{"compound": "CuAl2-type FeSn2", "system": "(101) slab, Sn termination above Fe", "method": "r²SCAN", "moment within spheres of topmost atoms (Fe) [μB]": 2.64}
{"compound": "FeSn(PO4)2", "space_group": "P21/m", "system": "(10-1) surface, ending in 2 O over SnO", "method": "r2SCAN+U", "moment within spheres of topmost atoms (Fe) [μB]": 3.38}
{"compound": "MnCoGa2", "space_group": "#123", "system": "(100) slab, half a layer of Ga termination above MnCo", "method": "r²SCAN", "moment within spheres of topmost atoms (Mn) [μB]": 3.76, "moment within spheres of topmost atoms (Co) [μB]": 1.36}
{"compound": "Ba2Mn2OSe2F2", "space_group": "#139", "system": "(101) slab, half a layer of MnO termination above Ba", "method": "r²SCAN", "moment within spheres of topmost atoms (Mn) [μB]": 3.97}
{"compound": "Ba3Pt2O7", "space_group": "#9", "system": "(010) slab, 3 O termination above Ba3Pt3O2", "method": "r²SCAN", "moment within spheres of topmost atoms (Pt) [μB]": 0.08}
{"compound": "YCo3P2", "space_group": "#59", "system": "(001) slab, Y termination above 2 Co", "method": "r²SCAN", "moment within spheres of topmost atoms (Co) [μB]": 1.26}
{"compound": "C8H18Cu3N12O6S2", "space_group": "#2", "system": "(001) slab, H termination above H, H, C and N", "method": "r2SCAN+rVV10", "moment within spheres of topmost atoms (Cu) [μB]": 0.60}
{"compound": "CrGe", "space_group": "#198", "system": "(100) slab, Cr termination above Ge", "method": "r²SCAN", "moment within spheres of topmost atoms (Cr) [μB]": 3.31}